Crystal; System; Functional; Remark; Result
an O vacancy near the interface of orthorhombic HfO2(100) on amorphous SiO2; 4.5 Å into the orthorhombic HfO2 from interface 2, at a site bonded to 3 Hf; HISS; "one site in one model; the same calculation in HSE06 missed its lab check"; "defect charge transition energy (+2/+1) above the valence band edge of orthorhombic HfO2 4.15 eV; defect charge transition energy (+1/0) above the valence band edge of orthorhombic HfO2 4.70 eV; defect charge transition energy (0/-2) above the valence band edge of orthorhombic HfO2 6.12 eV"
near-interface H interstitial in the o-HfO2(100)/a-Al2O3 stack; 6.3 Å on the HfO2 (orthorhombic) side of interface 2, bonded to 1 oxygen at charge +1 but to 2 hafnium at charge -1; HISS; "one site in one model; its depth differs with its charge; the same calculation in HSE06 missed its lab check"; defect charge transition energy (+1/-1) above the valence band edge of orthorhombic HfO2 4.68 eV